{"formula": "Au3Zr2Cd", "sg": "#123", "xc": "PET-OMAD-S (machine-learned potential)", "K_0 [GPa]": 118}
{"formula": "ScAsO4", "sg": "P2/c", "xc": "SevenNet-l3i5+D3(BJ) (machine-learned potential)", "K_0 [GPa]": 183}
{"formula": "BaZnSi3", "sg": "I4mm", "xc": "PBEsol", "K_0 [GPa]": 70}
{"formula": "Cd2VO4", "sg": "C2/m", "xc": "HSE12", "K_0 [GPa]": 141}
{"formula": "CuHfP", "sg": "#187", "xc": "r2SCAN", "K_0 [GPa]": 175}
{"formula": "RbKH2F4", "sg": "#97", "xc": "PBEsol", "K_0 [GPa]": 26}
{"formula": "Sc3Al2GaN6", "sg": "P3m1", "xc": "PET-MAD-S 1.6 (machine-learned potential)", "K_0 [GPa]": 163}
{"formula": "CuZn3O4", "sg": "#221", "xc": "rVV10", "K_0 [GPa]": 167}